{"formula": "Cd2MgS2Te", "sg": "I-4m2", "xc": "DFT-PBEsol", "remark": "doubtful", "directionally averaged hole effective mass (harmonic mean) [m₀]": 0.308}